{"formula": "NbB2", "sg": "P6/mmm, No. 191", "case": "Mo_Nb", "xc": "r²SCAN", "Bader charge on Mo [e]": 0.96, "local magnetic moment on Mo [μB]": 0, "trace of the relaxation volume tensor [Å³]": -1.5, "closest Mo-B contact [angstrom]": 2.42, "closest Mo-Nb contact [angstrom]": 3.10}
{"formula": "VN", "sg": "P-6m2, No. 187", "case": "migration of the Mo interstitial", "xc": "r²SCAN", "QTAIM (Bader) net atomic charge of Mo at the saddle point [e]": 0.95, "transition-state molybdenum magnetic moment [μB]": 0, "relaxation volume at the saddle point [Å³]": 24.4, "shortest Mo–N separation in the transition-state geometry [angstrom]": 1.83, "shortest Mo–V separation in the transition-state geometry [angstrom]": 2.10}
{"formula": "Mo(110)-(2×1)-O (θ = 1/2, 3-fold hollow sites)", "case": "surface Mo atom (bonded to O and 10 Mo, and to 2 O of the adsorbate; 1.0 Å below the adsorbate-free surface's top heavy atom) beside reacted 2,2,6,6-tetramethyl-3,5-heptanedione (enol) (split into C11H19O2 (on Mo) and H (on O)), at a coverage of 0.55/nm²", "xc": "r2SCAN on r2SCAN+rVV10 geometries", "remark": "other products may be lower", "ground-state Bader charge of Mo [e]": 0.74, "net Bader charge of the core-ionized molybdenum atom, core-hole charge included [e]": 0.29}
{"formula": "TiSi", "sg": "Pnma, No. 62", "case": "Mo diffusing by the vacancy mechanism, on the Ti site, paired with a V_Ti, axes b < c < a", "xc": "r²SCAN", "net atomic charge of Mo from Bader analysis, lowest-energy state [e]": 0.27, "m_Mo, lowest-energy state [μB]": 0, "ΔV_rel (ground state) [Å³]": -4.8, "shortest Mo–Si interatomic distance in the most stable configuration [angstrom]": 2.53, "shortest Mo–Ti interatomic distance in the most stable configuration [angstrom]": 3.20}